Simulation summary

| crystal | space group | case | method | remark | result |
|---|---|---|---|---|---|
| IrO2 | P4_2/mnm, No. 136 | Ar interstitial migration | r2SCAN+rVV10 on rescaled r2SCAN geometries | not checked against measurements; the small cell strains the saddle, raising its energy | Em along [001] (no ZPE) 0.23 eV; diffusion barrier along [001] with r2SCAN zero-point correction 0.21 eV |
| TiSi2 | Cmcm | P migration by the interstitial mechanism, at rest P takes a site of Si and pushes that atom out | r²SCAN | not checked against measurements; the lowest interstitial has a host atom off its site, which may take a high barrier to reach; in the undisturbed crystal it would dissolve less, bind to vacancies more strongly and perhaps move faster; a lower path may have been missed; reaching this path from the most stable site may cost more | Em along [001] (no ZPE) 0.87 eV; ZPE-corrected diffusion barrier along [001] 0.86 eV |